DFT results

Task: estimate the ωB97M(2)//PBE0-D3(BJ) result for the gas-phase reaction BiH2(NEtMe) → BiH2(NHMe) + C2H4 (remark: not checked against measurements).
Answer: single-step enthalpy barrier at 298 K 252.6 kJ/mol

Q: What does CCSD(T)//PBE0-D3(BJ) give for the gas-phase reaction Ge(NEt2)2 → Ge(NHEt)(NEt2) + C2H4 (remark: not checked against measurements)?
A: The single-step enthalpy barrier at 298 K is 264.4 kJ/mol.